Calculated properties

Formula, Space group, System, Functional, Result
hexagonal Sr₃Ni, #182, -, DFT-r2SCAN, formation energy 0.04 eV per atom
tetragonal LaN₂, #139, "neutral La self-interstitial (Laᵢ), supercell size: 24 atoms", DFT-HSE06, density of states within about 0.4 eV of the Fermi level 0.340 states/eV per atom